Simulation summary

According to HSE06+D3(BJ), Zn-site Cd in beta-ZnC2O4 (1 in 4) has a calculated width of the largest electronic gap close to EF of 5.056 eV and a calculated occupied-unoccupied gap of 5.056 eV.

According to HSE, BaRh2GaAs in I4mm (remark: doubtful: it includes the strain energy of another functional's geometry) has a formation enthalpy of -0.96 eV/atom.

At the HSE level, the (0 0 1) surface plane of Ca2SiS4 in Fddd, orthorhombic (11.2 Å film) shows an ionization potential of 6.74 eV.

At the HLE17 level, a neutral Ge vacancy in BaYCu2Ge2 in P-3m1 (24-atom cell) shows an electronic DOS in a window of about ±0.4 eV centered on the Fermi energy of 0.395 states/eV per atom.

At the PET-OMat-S (machine-learned potential) level, ordered Mg0.5Zn0.5Ag in P4/mmm, tetragonal shows a G_Hill of 20.30 GPa, a Young's modulus (Voigt–Reuss–Hill average) of 55.58 GPa, an elastic tensor component C11 of 104.6 GPa, an elastic tensor component C12 of 41.80 GPa, an elastic tensor component C13 of 68.39 GPa and an elastic tensor component C33 of 71.29 GPa.

At the GGA-PBEsol level, Pd2CaSb in Pnma, orthorhombic shows a V/N of 20.5 Å³ per atom.

At the SOGGA level, the (10-10) surface plane of AlGa2Pd4Sc in R-3m, rhombohedral (6.3 Å film) shows an electronic DOS in a window of about ±0.2 eV centered on the Fermi energy of 0.544 states/eV per atom.

According to HSE, Ni-site Li in Al4NiRh2Ru in Amm2, orthorhombic (1 in 4) has a substitution energy E_sub of 1.18 eV.

At the HSE level, a film, in (100) orientation, of VCsS3 (about 10 Å thick (on the ordered crystal's own axes)) shows a magnetic moment of 0.10 Bohr magnetons per atom.

According to GGA-PBEsol, a neutral Cu interstitial in Cs2AgAs in Cmcm (32-atom cell, from the pure elements) (remark: doubtful) has a formation energy of 1.74 eV.

According to MACE-MPA-0 (machine-learned potential), Ga3Al3Co5 in Imm2, orthorhombic has a V/N of 12.5 Å³ per atom.

According to r²SCAN, Mn8WNb3 in P3m1, trigonal has an electronic DOS in a window of about ±0.4 eV centered on the Fermi energy of 1.353 states/eV per atom.